Calculated properties

Within HSE06, a near-interface V_Si at the polar faces of 4H-SiC under nitrided SiO<sub>2</sub> (3.8 Å into the 4H-SiC from interface 2, the C face, (000-1), of 4H-SiC against nitrided SiO2, at a site bonded to 4 C) (remark: one site in one model; this method missed its lab check) is found to have an E(-1/-2) − E<sub>V</sub> in terms of the 4H-SiC valence band edge of 2.43 eV, a thermodynamic charge-transition level ε(-1/-2) below the conduction-band minimum of 4H-SiC of 0.71 eV, a (-1/-2) charge transition level above the VBM of amorphous SiO<sub>2</sub> of 4.74 eV, a trap depth below the conduction band of amorphous SiO<sub>2</sub>, -1/-2 transition of 2.73 eV, an E(-2/-3) − E<sub>V</sub> in terms of the 4H-SiC valence band edge of 2.83 eV and a thermodynamic charge-transition level ε(-2/-3) below the conduction-band minimum of 4H-SiC of 0.31 eV.